HISS run on sapphire (aluminium oxide), point defect Fe_Al, total spin moment of 3 μB in the +2 charge state and 2 μB in the +1 charge state (remark: such values missed their lab check) finished: full width at half maximum of the emission band at 0 K for electron capture at charge +2 = 0.69 eV
r²SCAN-D4//ωB97X-D3(BJ) run on CoBr + Cl channel of gas-phase CoClBr dissociation (remark: not checked against measurements) finished: bond dissociation energy D_0 = 4.29 eV
HSE06 on r²SCAN geometries run on cubic InP (indium(III) phosphide) (F-43m, cubic), antiphase boundary with (110) as its boundary plane, after in-plane rigid-body translation from the ideal structure, hole concentration 10×10²⁰ cm⁻³ (remark: not checked against measurements; the cell has little or no gap) finished: planar fault energy = 304 mJ/m²
ωB97M-V//ωB97X-D3(BJ) run on dissociative ionization of gaseous MnH(CO)5 by electron impact to give MnH(CO)4 + CO⁺ + 2 e⁻ (remark: not checked against measurements) finished: thermochemical threshold at 0 K = 15.92 eV
HSE06 on r²SCAN+rVV10 geometries run on Hf0.5Zr0.5O2:Al (Pca2₁, 6.25% cation-site substitution, 1.56% of O sites vacant for charge balance), film orientation (111), -1% biaxial strain, single quasi-random Hf15Zr15Al2O63 supercell, lowest unconstrained path located for switching 32 formula units finished: calculated bandgap energy (at the transition state) = 5.14 eV
HSE06-D3(BJ)//r²SCAN+rVV10 run on amorphous SiO2 with 4.1 OH per nm², reaction OH* + BuSH → SBu* + H2O (BuSH = butanethiol), 1.45 nm² cell (remark: not checked against measurements; one patch of a glass that a learned potential made; the slab has a lower form) finished: E(adsorbed products) − E(separated reactants) = 0.15 eV, reaction energy to the fully separated products, referenced to the separated reactants = 0.21 eV, byproduct desorption energy, E_des = 0.06 eV
optB88-vdW//rev-vdW-DF2 run on Ni(NO)* on the Ni-terminated δ-Ni2Si(100) surface (axes b < a < c) (remark: the same calculation in rev-vdW-DF2 missed its lab check) finished: E_f (vs. Ni(s), NH3(g), H2O(g), H2(g)) = 1.95 eV
rev-vdW-DF2//r²SCAN+rVV10 run on SiH3(NMe2) adsorbed on bare AlN(10-10), coverage 1.08 per nm², intact (remark: not checked against measurements; at best metastable, as a reacted form is lower in r2SCAN+rVV10) finished: adsorbate binding energy Eb (more negative = stronger binding) = -1.96 eV
rev-vdW-DF2 run on adsorbed SiH3Cl on Mo(111) (remark: some starts fell apart, so it may be short-lived) finished: shortest Si–Mo bond length between adsorbate and surface = 2.50 Å, shortest H–Mo bond length between adsorbate and surface = 1.85 Å, shortest Cl–Mo bond length between adsorbate and surface = 2.58 Å, maximum Si-H bond length within the adsorbate = 1.79 Å, intra-adsorbate Si–Cl bond length = 2.27 Å
r²SCAN+rVV10 run on a free-standing (110) film of 7 cation layers cut from zinc blende (F-43m) ZnO, indexed on a 4.5 × 4.5 × 4.5 Å cell, bare (remark: not checked against measurements; the k-mesh can miss a band edge) finished: Eea relative to the bulk conduction-band edge (mean of both sides) = 5.15 eV
PBEsol on r²SCAN geometries run on trigonal Nb2N (niobium subnitride) (P-31m, trigonal), Co dissolved, chemical-potential range limited by precipitation of the pure elements or by vacancies forming spontaneously, without other compounds as competing phases (remark: the same calculation in r2SCAN missed its lab check; this route is in doubt) finished: equilibrium activation energy for diffusion by the Nb vacancy mechanism, relative to its most stable site (Nb-rich limit) = 5.51 eV, equilibrium Ea for Nb-vacancy-assisted diffusion from the ground-state site, N-rich = 3.90 eV
DD-PBE0 on HSE06 geometries run on 4H-carborundum, Mg_Si–H_i, 4H polytype, charge +1, spin 1, on the quasi-cubic site of Si, about Cs symmetry, nucleus: Mg with 4 C at 2.10 to 2.16 Å, part of the defect, 2.13 Å from the atom with the most spin (remark: the isotropic part lacks core polarization) finished: A_iso(²⁵Mg) = 9.59 MHz, magnesium-25 anisotropic HFCC b defined by A∥ = a_iso + 2b = 1.50 MHz
rev-vdW-DF2 run on the reaction SiHCl* → SiH* + Cl* on Si-terminated C54-TiSi2(111) (remark: not checked against measurements) finished: reaction energy at infinite separation of the adsorbed species = 0.14 eV
LAK on r²SCAN geometries run on amorphous Ga-Zn mixed oxide with a molar Ga-to-Zn ratio of 1:5, O atom (bonded to 4 Zn; 3.47 Å from the defect) at an O vacancy (charge 0; the missing O was bonded to 1 Ga and 3 Zn; nearest metals Zn at 1.3 Å, Zn at 1.6 Å, Zn at 1.8 Å, Ga at 2.3 Å and Zn at 3.3 Å) (remark: such values missed their lab check; a learned potential made the glass) finished: ¹⁷O NMR quadrupolar coupling parameter C_Q = -3.61 MHz
r²SCAN+rVV10//rev-vdW-DF2 run on SiH2Cl2 adsorbate on NbSi2(10-12), Si-terminated (remark: the same calculation in rev-vdW-DF2 missed its lab check on binding energies; some starts fell apart, so it may be short-lived) finished: adsorption Gibbs free energy ΔG_ads(T, p) at T = 200 °C and p = 10 Pa, harmonic approximation = 0.30 eV, adsorption Gibbs free energy ΔG_ads(T, p) at T = 300 °C and p = 10 Pa, harmonic approximation = 0.56 eV, adsorption Gibbs free energy ΔG_ads(T, p) at T = 400 °C and p = 10 Pa, harmonic approximation = 0.81 eV
RPBE//rev-vdW-DF2 run on orthorhombic PtF4 (platinum(IV) fluoride) (Fdd2, orthorhombic) (remark: has imaginary modes; on a k-mesh that can miss the band edges) finished: calculated bandgap energy = 1.34 eV
ωB97M-V//ωB97X-D3(BJ) run on gas-phase dissociative ionization e⁻ + Rh(allyl)(CO)3 → Rh(CO)3 + allyl⁺ + 2 e⁻ (remark: not checked against measurements) finished: thermochemical threshold at 0 K = 10.32 eV
transition-state theory on r²SCAN+rVV10 run on a-Si3N4 surface bearing 4.3 NH2 groups and 4.3 NH groups per nm², reaction [C5H7O2]* + Hf(NO3)4 → NO3* + [C5H7O2]Hf(NO3)3 at a full inhibitor layer of acetylacetone (enol) (bound by Hacac + NH2* → C5H7O2* + NH3; 3.4 per nm²), less one molecule per cell,, in-plane cell area 1.16 nm², pressure of the gas 10 Pa (remark: not checked against measurements; from a constrained structure, not a true saddle; its edge-sharing tetrahedra may be unusually reactive; one patch of a glass that a learned potential made; the separated products may be too high; the slab has a lower form; with estimated vibrations) finished: log10(r_net / s⁻¹) per site at 150 °C, competing reactions neglected = -19.5, log10(r_net / s⁻¹) per site at 250 °C, competing reactions neglected = -14.0, log10(r_net / s⁻¹) per site at 350 °C, competing reactions neglected = -12.3
LAK on r²SCAN geometries run on monoclinic β-Ga2O3 (C2/m) with 1.67% of the O atoms replaced by F (9.5×10²⁰ cm⁻³), r2SCAN cell dimensions of the dopant-free crystal, periodic neutral dopants, site 3-fold coordinated by Ga (1 of these tetrahedral), local point group m, spin-orbit effects excluded (remark: the same calculation in HSE06 missed its lab check; another form is close in energy, and other methods may prefer it) finished: calculated ΔEg (undoped host, same electron density, jellium background) = -0.005 eV, optical bandgap increase of the undoped host with as many excess electrons in a homogeneous neutralizing background = 1.024 eV, optical mass of the pristine host at the same free-electron density with compensating jellium = 0.427 m0, unscreened plasma frequency of the undoped host with the same number of electrons in a jellium background = 1.75 eV
r²SCAN+rVV10 run on HfF4 (amorphous), reaction Hf* + 4 F* + SiI4(g) → Hf vacancy + HfF3I(g) + SiFI3(g) at a top Hf atom (originally bonded to 6 F), surface unit cell of 1.39 nm² (remark: this method missed its lab check on which materials etch; one site of one small amorphous model) finished: energy change of the overall reaction per etched atom = 2.74 eV
HISS run on H interstitial near where pseudomorphic Al0.25Ga0.75N meets the (0001) face of GaN, 5.0 Å into the Al0.25Ga0.75N from interface 1, the Ga face, (0001), of GaN against Al0.25Ga0.75N, bonded to 1 N at charge +1, bonded to 1 Al + 2 Ga at charge -1 (remark: one site in one model; the same calculation in HSE06 missed its lab check) finished: effective Hubbard correlation energy U of the defect at charge 0 = -1.81 eV
rev-vdW-DF2 run on CH3N(CH)CH3* → CH3N(CH)CH2* + H* on Ir(111) (remark: this method missed its lab check) finished: activation energy from the adsorbed reactant = 0.86 eV
DFT-r2SCAN run on amorphous 1:1:2 indium-gallium-zinc oxide, O atom (neighbours Ga at 1.83 Å (which has 3 O), Ga at 1.84 Å (4 O), Zn at 2.05 Å (4 O); 3.64 Å from the defect) at an O vacancy (charge +1; the missing O was bonded to 1 In, 1 Ga and 2 Zn; nearest metals Zn at 2.2 Å, Ga at 2.3 Å, In at 2.5 Å, Zn at 2.7 Å and Zn at 2.9 Å) (remark: a learned potential made the glass; this form is never the stable one in HSE06) finished: s contribution to the local spin moment in the PAW sphere = 0.007 electrons, p-orbital spin population in the atom's PAW sphere = 0.083 electrons
ωB97M-V//ωB97X-D3(BJ) run on gaseous MnOBr2, name: dibromooxomanganese (remark: spin-contaminated) finished: E(cation, rearranged minimum) − E(cation, neutral geometry) = -1.00 eV, E(anion//anion) − E(anion//neutral) = -0.55 eV